With PBEsol, we obtain for Ga₃AlZn₄O₁₀ (Fmm2, #42) a calculated minimum direct band gap of 0.809 eV.
With PBEsol, we obtain for Sr4PbTe5 (I4/mmm) an effective mass of electrons of 0.17 m0.
With HSE06, we obtain for In₄AlAsBi₄ (R3m, #160) (in the In₄AlAsSb₄ lattice) a calculated energy gap of 0.00 eV.
Calculations on Na2HfI6 (R-3) with HSE06+D3 yield a calculated energy gap of 3.19 eV.
With MACE-MPA-0 (machine-learned potential), we obtain for ZnHgCdSe₃ (Cc, #9) a volume of 28.1 A^3/atom.
With r²SCAN, we obtain for AlNi₂Zr₂Sb (I4̄2d, #122) a formation energy from the elements of -0.77 eV/atom.
With PBEsol, we obtain for TaTi₃ (Cmcm, #63) an electron-phonon coupling constant λ of 0.979 and a conduction-electron mean free path at 300 K of 1.920 nm.
Calculations on Ti3Mo2Si2C7 (R3m) (-2.25% biaxial strain in the (0001) plane, other dimensions held) with AM05 yield a calculated energy gap of 0.00 eV.
With HSE12s, we obtain for CrHf₅ (Cmmm, #65) a volume of 21.0 A^3/atom.
Calculations on CuLa₂Si (Pmmm, #47) with MACE-MPA-0 (machine-learned potential) (remark: doubtful: it relaxed to a cell whose proportions differ from the given one's by over 8%) yield a formation energy from the elements of -0.34 eV/atom.
Calculations on Be2Cd2HgSe5 (R3m) with PBEsol (remark: doubtful: the gap is so narrow that the bands may be inverted) yield an effective mass of electrons of 0.06 m0.
Calculations on GaIn₃Sb₂As₂ (Cm, #8) with PBEsol yield a G_VRH of 24.36 GPa, a VRH Young's modulus of 62.89 GPa, a maximum zone-centre phonon frequency ω_max of the modelled cell of 236.4 1/cm, a Poisson's ratio from the Hill-averaged bulk and shear moduli of 0.291, an empirical Vickers hardness estimate of 3.679 GPa and a longitudinal sound velocity v_l (polycrystalline) of 3.828 km/s.
With r²SCAN, we obtain for Ga3P2As (P3m1) a calculated energy gap of 1.62 eV.
Calculations on NbTiLa₂Ge₂ (P4̄m2, #115) with LDA yield a mean density of states in a window of roughly ±0.2 eV centred on E_F of 1.036 states/eV per atom.
With r2SCAN0, we obtain for GaBiSO₆ (P312, #149) a calculated minimum direct band gap of 4.713 eV.
Calculations on Ni2CuIn (P4/mmm) with WC yield a mean density of states in a window of roughly ±0.4 eV centred on E_F of 0.496 states/eV per atom.